Calculations on BaINSr (R-3m, #166) with DD-r²SCANH with spin-orbit coupling yield an excess of the least direct gap over the band gap by DD-r2SCANH of 0.00 eV. Calculations on orthorhombic calcium hydride with DD-r²SCANH yield an excess of the least direct gap over the band gap by DD-r2SCANH of 0.83 eV. Calculations on Ba2F2KNbS4 (P-1, #2) with DD-r²SCANH with spin-orbit coupling yield an excess of the least direct gap over the band gap by DD-r2SCANH of 0.23 eV. Calculations on M'-LuTaO4 (P2/c) with DD-r²SCANH with spin-orbit coupling yield an excess of the least direct gap over the band gap by DD-r2SCANH of 0.32 eV. Calculations on AlAuTe2 (I-42d, #122) with DD-r²SCANH with spin-orbit coupling yield an excess of the least direct gap over the band gap by DD-r2SCANH of 0.00 eV. With DD-r²SCANH with spin-orbit coupling, we obtain for BaBiO2Cl (Cmcm) an excess of the least direct gap over the band gap by DD-r2SCANH of 0.03 eV. Calculations on rhombohedral lanthanum oxyfluoride (R-3m, #166) with DD-r²SCANH with spin-orbit coupling yield an excess of the least direct gap over the band gap by DD-r2SCANH of 0.00 eV. Calculations on ILuTe (Pmmn, #59) with DD-r²SCANH with spin-orbit coupling yield an excess of the least direct gap over the band gap by DD-r2SCANH of 0.00 eV. With DD-r²SCANH with spin-orbit coupling, we obtain for H6LiRuY (F-43m, #216) an excess of the least direct gap over the band gap by DD-r2SCANH of 0.07 eV. With DD-r²SCANH with spin-orbit coupling, we obtain for hexagonal yttrium oxysulphide an excess of the least direct gap over the band gap by DD-r2SCANH of 0.24 eV. With DD-r²SCANH with spin-orbit coupling, we obtain for TlPb2Ta3O10 (P4/mmm) an excess of the least direct gap over the band gap by DD-r2SCANH of 0.93 eV. With DD-r²SCANH with spin-orbit coupling, we obtain for delafossite CoCuO2 (R-3m, #166) an excess of the least direct gap over the band gap by DD-r2SCANH of 0.76 eV. With DD-r²SCANH with spin-orbit coupling, we obtain for AcO6Ra2Ta (R3, #146) an excess of the least direct gap over the band gap by DD-r2SCANH of 0.39 eV. With DD-r²SCANH with spin-orbit coupling, we obtain for KAgSc2O4 (P-3m1) an excess of the least direct gap over the band gap by DD-r2SCANH of 0.13 eV. Calculations on Cd2O6TeZn (P2_1/c, #14) with DD-r²SCANH with spin-orbit coupling yield an excess of the least direct gap over the band gap by DD-r2SCANH of 0.00 eV. With DD-r²SCANH with spin-orbit coupling, we obtain for beta-magnesium arsenide (P-3m1, #164) an excess of the least direct gap over the band gap by DD-r2SCANH of 0.27 eV.